{"formula": "beta-silicon nitride", "case": "N_Si, charge 0, spin 1/2, about C1 symmetry, nucleus: Si with 4 N at 1.71 to 1.85 Å, 2.99 Å from the atom with the most spin", "xc": "r2SCAN on HSE06 geometries", "remark": "the isotropic part lacks core polarization", "isotropic ²⁹Si hyperfine coupling a [MHz]": -15.1, "axial ²⁹Si hyperfine coupling b (A∥ = a + 2b) [MHz]": -1.82}
{"formula": "4H-silicon carbide", "case": "(As_Si–N_i) defect complex, 4H polytype, charge +1, spin 1/2, on the quasi-cubic site of Si, about C1 symmetry, nucleus: Si with 1 N at 1.72 Å and 3 C at 1.84 to 1.91 Å, 2.52 Å from the atom with the most spin, mean of 2 alike", "xc": "HSE06", "remark": "the isotropic part lacks core polarization", "isotropic ²⁹Si hyperfine coupling a [MHz]": -72.1, "axial ²⁹Si hyperfine coupling b (A∥ = a + 2b) [MHz]": -5.12}
{"formula": "silicon-I", "case": "(N_i–O_i) defect complex, charge 0, spin 1/2, about Cs symmetry, nucleus: Si with 1 N at 1.75 Å and 3 Si at 2.32 to 2.42 Å, 2.72 Å from the atom with the most spin", "xc": "DD-PBE0 on HSE06 geometries", "remark": "this charge is never the stable one; the isotropic part lacks core polarization", "isotropic ²⁹Si hyperfine coupling a [MHz]": -36.7, "axial ²⁹Si hyperfine coupling b (A∥ = a + 2b) [MHz]": -1.41}
{"formula": "quartz (silica)", "sg": "P3221, #154", "case": "(As_Si–H_i) defect complex, charge -1, spin 1/2, about C1 symmetry, nucleus: Si with 4 O at 1.58 to 1.63 Å, 2.94 Å from the atom with the most spin", "xc": "HSE06", "remark": "this charge is never the stable one; the isotropic part lacks core polarization", "isotropic ²⁹Si hyperfine coupling a [MHz]": -23.3, "axial ²⁹Si hyperfine coupling b (A∥ = a + 2b) [MHz]": -1.86}
{"formula": "Si2N2O", "sg": "Cmc21", "case": "Ti on Si's site, charge -1, spin 1/2, about C1 symmetry, nucleus: Si with 1 O at 1.63 Å and 3 N at 1.67 to 1.74 Å, 3.01 Å from the atom with the most spin", "xc": "PBEsol on HSE06 geometries", "remark": "the isotropic part lacks core polarization", "isotropic ²⁹Si hyperfine coupling a [MHz]": -42.4, "axial ²⁹Si hyperfine coupling b (A∥ = a + 2b) [MHz]": -1.75}